Calculated properties

Task: estimate the RPBE result for atomic Cl adsorbed on the clean TiN(100) surface (0.86 adsorbates per nm²).
Answer: closest bonding distance of adsorbate Cl to surface Ti 2.39 Å

Q: What does r2SCAN+rVV10 give for HCl adsorbed on the clean anatase TiO2(001) surface (adsorbed as the whole molecule, 0.78 per square nanometre) (remark: the real surface's reconstruction is left out; at best metastable, as a reacted form is lower in r2SCAN+rVV10; a bond of the surface opens)?
A: The closest bonding distance of adsorbate Cl to surface Ti is 2.62 Å and the largest change in Cl-H bond length on adsorption is 0.014 Å.